Compound  Symmetry  System  Functional  Remark  Result
orthorhombic TaNb2Mo3  Cmm2  -  PBEsol  -  Debye temperature ΘD from the average sound velocity 354.3 K
In2SeS  Pmn21  -  LDA  -  calculated lowest direct band-gap energy E_dir 1.413 eV
trigonal Ru5Co  P-3m1  substitutional Cu impurity at the Co site (Cu_{Co}), x_Cu = 25%  r2SCAN-L  -  density of states within about 0.4 eV of the Fermi energy 0.904 states/eV per atom; spin polarisation of the electronic states near the Fermi level -3.54 %; maximum local spin moment 1.360 μ_B
monoclinic InGa5Al4P6Sb4  Cm  -  r2SCAN  -  average distance between In and its 4 nearest neighbours 2.558 Å; average distance between Ga and its 4 nearest neighbours 2.494 Å
(010) monoclinic MgZn3SSe3 surface  Cm  8.0 Å thick film  HSE06  -  calculated band gap 3.37 eV
trigonal TiNbCSn  P-3m1  neutral Nb-on-Ti antisite defect (Nb_{Ti}), 32-atom cell, chemical potentials of the pure elements  PET-OMat-S (machine-learned potential)  -  defect formation energy 0.54 eV
tetragonal MoSiC2  P-4m2  neutral vacant Mo site (Va_{Mo}), calculated in a cell of 32 atoms  PBEsol  -  density of states within about 0.4 eV of the Fermi energy 0.531 states/eV per atom
(100) tetragonal Ru2CoNiAl4 surface  I4/mmm  10.4 Å thick film  HISS  -  density of states within about 0.2 eV of the Fermi energy 0.329 states/eV per atom
monoclinic K2SnBr4  C2/m  -  GW (G0W0 from r2SCAN)  -  calculated lowest direct band-gap energy E_dir 4.147 eV
(001) ullmannite-type IrBiSe surface  -  12.6 Å thick film  HSE06  -  electron affinity 4.22 eV
monoclinic SnSi3  Pm  neutral vacant Si site (Va_{Si}) (site 9 of 9), in the silicon-rich limit, using a cell of 24 atoms  HSE06  doubtful: it includes the strain energy of another functional's geometry  defect formation energy 1.11 eV
WMoSe3Te  P-6m2  As substituting for Se (site 2 of 3), 1 in 18  mTASK  -  calculated maximum gap around the Fermi energy 0.307 eV; calculated E_LUMO − E_HOMO 0.000 eV
InBi2Te4  R-3m  sheet, 2 layers  SCAN+rVV10  -  density of states within about 0.2 eV of the Fermi energy 0.456 states/eV per atom
trigonal Sr3HfFe2O9  P-3m1  neutral vacant Sr site (Va_{Sr}) (site 2 of 2), calculated in a cell of 45 atoms  r2SCAN  -  total spin moment ms of the cell 22 μ_B; maximum local spin moment 3.632 μ_B
SrTl  -  (110) thin film, thickness: approx. 8 Å  r2SCAN  -  density of states within about 0.2 eV of the Fermi energy 0.746 states/eV per atom
tetragonal La2ScPt3Si4  P-4m2  neutral Pt-on-Si antisite defect (Pt_{Si}) (site 2 of 3), 30-atom cell, chemical potentials of the pure elements  MACE-MPA-0 (machine-learned potential)  -  defect formation energy 0.94 eV
(001) monoclinic Lu5Ir2 surface  C2/c  10.4 Å thick film  r2SCAN  -  density of states within about 0.2 eV of the Fermi energy 0.839 states/eV per atom
SrCaInN  Cmcm  Mg substituting for Ca, 1 in 8  r2SCAN  -  substitution energy E_sub 0.45 eV
monoclinic WMoSe2Te2  Cm  2D slab, number of layers: 1  r2SCAN-L  -  ionization potential (IP) 4.97 eV
orthorhombic PbCd3SSe3  Pmm2  neutral Se-on-Pb antisite defect (Se_{Pb}), 32-atom cell, chemical potentials of the pure elements  r2SCAN+rVV10  doubtful: it includes the strain energy of another functional's geometry  defect formation energy 1.34 eV
rhombohedral W3Mo3Ru7  R3m  neutral vacant Mo site (Va_{Mo}) (next to 2 Mo and 6 Ru), calculated in a cell of 52 atoms  r2SCAN  -  average outward displacement of the defect's nearest neighbors -0.068 Å; greatest distance moved by any host atom 0.268 Å
SrAl2Te4  -  (100) thin film, thickness t ≈ 12 Å (ordered-cell indices), Se substitution at the outermost Te sites  HSEsol  -  calculated band gap 2.64 eV
orthorhombic In3GaP4  Pmm2  neutral vacant Ga site (Va_{Ga}), calculated in a cell of 32 atoms  r2SCAN  doubtful: the moment doesn't fit the electron count, so bands are partly filled on this k-mesh  total spin moment ms of the cell 1.889 μ_B; maximum local spin moment 0.192 μ_B
orthorhombic Ba2CuSi3  Fmmm  -  r2SCAN+rVV10  -  ΔHf -0.52 eV atom⁻¹